DFT results

- amorphous Al49Si32P19 oxide: r2SCAN+rVV10 (remark: a learned potential made the glass) electronic dielectric constant 2.35, static dielectric constant 5.28
- non-crystalline 49.3In2O3-29.9SnO2-20.9MgO (mol%): r2SCAN+rVV10 (remark: a learned potential made the glass) electronic dielectric constant 4.33, static dielectric constant 15.8
- non-crystalline 88.7In2O3·11.3ZnO: r2SCAN+rVV10 (remark: a learned potential made the glass) electronic dielectric constant 4.56, static dielectric constant 16.6
- non-crystalline Si0.95B0.05O1.83N0.096: r2SCAN+rVV10 (remark: a learned potential made the glass; the cells have voids) electronic dielectric constant 2.22, static dielectric constant 3.92
- non-crystalline Hf0.74Si0.26O1.687N0.209: r2SCAN+rVV10 (remark: a learned potential made the glass) electronic dielectric constant 4.00, static dielectric constant 14.9
- non-crystalline 26.6In2O3-34.2SnO2-22.8GeO2-16.5SiO2 (mol%): r2SCAN+rVV10 (remark: a learned potential made the glass) electronic dielectric constant 3.89, static dielectric constant 13.7
- non-crystalline 20.5Bi2O3-8.4TiO2-71.1TeO2 (mol%): r2SCAN+rVV10 (remark: a learned potential made the glass) electronic dielectric constant 4.79, static dielectric constant 26.5
- amorphous Si62B38 oxide: r2SCAN+rVV10 (remark: a learned potential made the glass) electronic dielectric constant 2.13, static dielectric constant 3.59
- non-crystalline 73.4TiO2-26.6Ta2O5 (mol%): r2SCAN+rVV10 (remark: a learned potential made the glass) electronic dielectric constant 5.05, static dielectric constant 25.9
- non-crystalline Si55H45 (mass density 2.042 g cm⁻³): r2SCAN+rVV10 (remark: a learned potential made the glass) electronic dielectric constant 9.95, static dielectric constant 12.3
- non-crystalline 39.9Al2O3-46.2MgO-14SiO2 (mol%): r2SCAN+rVV10 (remark: a learned potential made the glass) electronic dielectric constant 2.74, static dielectric constant 8.52
- amorphous Si61K30Na9 oxide: r2SCAN+rVV10 (remark: a learned potential made the glass) electronic dielectric constant 2.18, static dielectric constant 5.85
- non-crystalline Al0.36Si0.34Y0.3O1.409N0.174: r2SCAN+rVV10 (remark: a learned potential made the glass) electronic dielectric constant 3.07, static dielectric constant 9.06
- non-crystalline 62.5Al2O3–37.5P2O5 (mol%): r2SCAN+rVV10 (remark: a learned potential made the glass) electronic dielectric constant 2.41, static dielectric constant 5.62
- non-crystalline 62.6SiO2-25.7ZrO2-11.7B2O3 (mol%): r2SCAN+rVV10 (remark: a learned potential made the glass) electronic dielectric constant 2.60, static dielectric constant 6.32
- non-crystalline 60ZnO-40SnO2 (mol%): r2SCAN+rVV10 (remark: a learned potential made the glass) electronic dielectric constant 4.34, static dielectric constant 15.2
- non-crystalline 39.2GeO2-34.2SiO2-14.6B2O3-12P2O5 (mol%): r2SCAN+rVV10 (remark: a learned potential made the glass; the cells have voids) electronic dielectric constant 2.35, static dielectric constant 4.78
- amorphous Al82Si18 oxynitride with 50% N: r2SCAN+rVV10 (remark: a learned potential made the glass) electronic dielectric constant 3.51, static dielectric constant 10.1
- non-crystalline 63.8HfO2-29.8ZrO2-6.4Al2O3 (mol%): r2SCAN+rVV10 (remark: a learned potential made the glass) electronic dielectric constant 4.41, static dielectric constant 22.0
- non-crystalline 37Y2O3-46.6HfO2-16.4TiO2 (mol%): r2SCAN+rVV10 (remark: a learned potential made the glass) electronic dielectric constant 4.21, static dielectric constant 20.5
- non-crystalline B48C37H15 (mass density 2.484 g cm⁻³): r2SCAN+rVV10 (remark: a learned potential made the glass; the glass is under strong stress) electronic dielectric constant 13.4, static dielectric constant 20.2
- non-crystalline 23.5La2O3-40.7TiO2-35.8HfO2 (mol%): r2SCAN+rVV10 (remark: a learned potential made the glass) electronic dielectric constant 4.48, static dielectric constant 24.1
- non-crystalline 70.1SiO2-19.5K2O-5.2B2O3-5.2Na2O (mol%): r2SCAN+rVV10 (remark: a learned potential made the glass) electronic dielectric constant 2.16, static dielectric constant 6.52
- non-crystalline Hf0.61Si0.24Zr0.15O1.381N0.413: r2SCAN+rVV10 (remark: a learned potential made the glass) electronic dielectric constant 4.52, static dielectric constant 18.9